Simulation summary

HSE06 run on La2ZnO4 (Pnma, #62) finished: BTE-calculated a-axis lattice thermal conductivity κ_L at T = 300 K at the HSE06 level = 3.58 W m⁻¹ K⁻¹, HSE06-BTE κ_l ∥ b at 300 K = 4.35 W m⁻¹ K⁻¹, lattice thermal conductivity along the c axis at 300 K (BTE, HSE06) = 2.61 W m⁻¹ K⁻¹, cutoff MFP giving half of the total lattice thermal conductivity at 300 K by the BTE with the HSE06 hybrid functional = 53.6 nm, average isotopically pure lattice thermal conductivity at 300 K (BTE, HSE06) = 3.52 W m⁻¹ K⁻¹, HSE06-BTE ratio of four-phonon to total scattering for heat-conducting modes at T = 300 K = 7.3 %